formula; symmetry; method; result
ScC3Bi4; P3m1; r2SCAN+rVV10; "density 7.87 g/cm³; energy above competing phases 150 meV/atom; cohesive energy 4.76 eV/atom; states at Fermi level 0.36 per eV per atom"
YCe2LaO6; P3m1, No. 156; DFT (r2SCAN); "density 6.53 g/cm³; energy above competing phases 46 meV/atom; cohesive energy 6.97 eV/atom"